Calculated properties

Crystal & System & Theory & Remark & Stable charge across the gap of amorphous InGaZnO4 [e] \\
\hline
an O vacancy near the interface of amorphous SiO2 on amorphous InGaZnO4 & 5.6 Å into the amorphous SiO2 from interface 1, at a site bonded to 2 Si & r2SCAN & one site in one model; shallow levels aren't counted & 2 \\
missing O atom with H added, near the boundary of amorphous HfO$_{2}$ on amorphous InGaZnO$_{4}$ & 1.1 angstroms inside the HfO$_{2}$ (amorphous) from interface 1 & HSE06 & one site in one model; shallow levels aren't counted; the passivant doesn't stay bonded at the defect; a nearby site is lower; a lower state of another sort isn't counted; includes a wider rearrangement of the stack & 3 \\
tin on the gallium site near the interface of a-Al$_{2}$O$_{3}$ on a-InGaZnO$_{4}$ & 0.6 angstroms inside the InGaZnO$_{4}$ (amorphous) from interface 1 & TASK & one site in one model; shallow levels aren't counted & 1 \\